Compound & Space group & System & Theory & Remark & Result \\
\hline
As1 Ca2 Cd1 Sb1 (1 0 0) surface & Cmc2_1, orthorhombic & 4.4 Å thick & DFT-PBEsol & - & electron affinity 3.39 eV \\
Co3Si & P63/mmc & Li substituting for Co, 1 in 18 & SevenNet-l3i5 (machine-learned potential) & - & substitution energy 0.17 eV \\
Ga2 Ge2 Y5 & Cm, monoclinic & - & DFT-HSE06 & - & formation energy -0.83 eV per atom \\
Co3 Ta1 Ti2 (0 0 1) surface & Imma, orthorhombic & 5.9 Å thick & DFT-PBEsol & - & density of states within about 0.2 eV of the Fermi level 0.993 states/eV per atom \\
YbMgSi & Pnma & Ag substituting for Mg, 1 in 8 & r2SCAN+rVV10 & - & density of states within about 0.4 eV of the Fermi level 4.925 states/eV per atom \\
Al5GaP5As & P1 & - & DFT-PBEsol & - & formation energy -0.52 eV per atom \\
InGa5PAs5 & Pm & neutral Ga vacancy (site 3 of 5), 24-atom cell, from the pure elements & DFT-r2SCAN & doubtful & formation energy 3.76 eV \\
As3 Ir4 Sb1 Te4 & P1, triclinic & - & DFT-r2SCAN & - & energy of mixing from IrAsTe and IrSbTe in the Pca21 structure 19.90 meV/atom \\
chalcopyrite CuInS2 & - & Nb replacing In (NbIn), 1 out of 8 & DFT-r2SCAN & - & lattice constant a 5.510 Å; lattice constant c 11.12 Å; mean distance from the doped site to its 4 nearest neighbours 2.425 Å; change in volume per atom -0.561 % \\
C1 O1 Ti2 & I4_1/amd, tetragonal & P replacing C (PC), 1 out of 8 & DFT-r2SCAN & - & lattice constant a 4.321 Å; lattice constant c 8.879 Å; mean distance from the doped site to its 6 nearest neighbours 2.313 Å; change in volume per atom 3.995 % \\
Br2 I1 Tl1 & P6_3/mmc, hexagonal & Te replacing I (TeI), 1 out of 8 & DFT-HSE06 & - & net spin moment of the cell 1 μB; largest spin moment on one atom 0.614 μB \\
Zr2PdAu3 & P4mm & neutral Zr-on-Au antisite (next to 5 Au and 5 Zr), 24-atom cell, from the pure elements & DFT-PBEsol & - & formation energy 2.06 eV \\
Ba2 Ga3 Mg6 & P31m, trigonal & neutral Mg-on-Ba antisite (MgBa), 33-atom supercell, elemental reference states & DFT (LDA) & doubtful: it includes the strain energy of another functional's geometry & formation energy 2.06 eV \\
Fe4CoPt2Ni & P4mm & (110) surface, 7.5 Å film & DFT-HSE06 & - & theoretical band gap 0.00 eV \\
Hf1 Nb1 Pd1 Ti1 & P4mm, tetragonal & - & DFT-PBEsol & - & lowest optical phonon at the zone centre (negative if imaginary) 115.8 cm⁻¹ \\
Ga2 Hf1 Mo2 (1 0 1) surface & P4/mbm, tetragonal & 10.6 Å thick & DFT-HSE06 & - & work function 3.67 eV \\